CaLaNi4 (F-43m) by DFT (r2SCAN) → states at the Fermi level per eV per atom of its element (Ca 3d) 0.21, states at the Fermi level per eV per atom of its element (La 5d) 0.55, states at the Fermi level per eV per atom of its element (La 4f) 0.058, states at the Fermi level per eV per atom of its element (Ni 3d) 0.92
tetragonal ScCrRh2 (P4/mmm, No. 123) by DFT (r2SCAN) → states at the Fermi level per eV per atom of its element (Sc 3d) 0.16, states at the Fermi level per eV per atom of its element (Cr 3d) 0.80, states at the Fermi level per eV per atom of its element (Rh 4d) 0.67
rhombohedral CdSnSbAs (R3m, No. 160) by r2SCAN+rVV10 → states at the Fermi level per eV per atom of its element (As 4p) 0.045
NbMnAu2 (P4/mmm) by DFT (r2SCAN) → states at the Fermi level per eV per atom of its element (Nb 4d) 1.07, states at the Fermi level per eV per atom of its element (Mn 3d) 0.32, states at the Fermi level per eV per atom of its element (Au 5d) 0.12
Ca4Cu3Am2O8Cl4 (I4/mmm) by r2SCAN+U+rVV10 → states at the Fermi level per eV per atom of its element (Ca 3d) 0.004, states at the Fermi level per eV per atom of its element (Cu 3d) 0.22, states at the Fermi level per eV per atom of its element (Am 6d) 0.017, states at the Fermi level per eV per atom of its element (Am 5f) 1.44, states at the Fermi level per eV per atom of its element (O 2p) 0.089, states at the Fermi level per eV per atom of its element (Cl 3p) 0.004
tetragonal CaTi2Rh3 (P4/mmm, No. 123) by DFT (r2SCAN) → states at the Fermi level per eV per atom of its element (Ca 3d) 0.41, states at the Fermi level per eV per atom of its element (Ti 3d) 0.75, states at the Fermi level per eV per atom of its element (Rh 4d) 0.40
tetragonal Sc2Mg2Tc (I4/mmm, No. 139) by DFT (r2SCAN) → states at the Fermi level per eV per atom of its element (Sc 3d) 0.58, states at the Fermi level per eV per atom of its element (Tc 4d) 0.98
tetragonal TaNb14In (P4/mmm, No. 123) by DFT (r2SCAN) → states at the Fermi level per eV per atom of its element (Ta 5d) 0.73, states at the Fermi level per eV per atom of its element (Nb 4d) 1.04, states at the Fermi level per eV per atom of its element (In 5s) 0.056, states at the Fermi level per eV per atom of its element (In 5p) 0.33
orthorhombic CsCe2Te6 (Amm2, No. 38) by r2SCAN+rVV10 → states at the Fermi level per eV per atom of its element (Ce 5d) 0.065, states at the Fermi level per eV per atom of its element (Ce 4f) 1.97, states at the Fermi level per eV per atom of its element (Te 5s) 0.017, states at the Fermi level per eV per atom of its element (Te 5p) 0.28
hexagonal LaScGa4 (P6/mmm, No. 191) by DFT (r2SCAN) → states at the Fermi level per eV per atom of its element (La 5d) 0.73, states at the Fermi level per eV per atom of its element (La 4f) 0.14, states at the Fermi level per eV per atom of its element (Sc 3d) 1.01, states at the Fermi level per eV per atom of its element (Ga 4s) 0.045, states at the Fermi level per eV per atom of its element (Ga 4p) 0.30
ZrTiMo (Imma) by DFT (r2SCAN) → states at the Fermi level per eV per atom of its element (Zr 4d) 1.13, states at the Fermi level per eV per atom of its element (Ti 3d) 1.16, states at the Fermi level per eV per atom of its element (Mo 4d) 0.58
orthorhombic Ca4Pd3Ge (Pmm2, No. 25) by DFT (r2SCAN) → states at the Fermi level per eV per atom of its element (Ca 3d) 0.28, states at the Fermi level per eV per atom of its element (Pd 4d) 0.14, states at the Fermi level per eV per atom of its element (Ge 4s) 0.017, states at the Fermi level per eV per atom of its element (Ge 4p) 1.00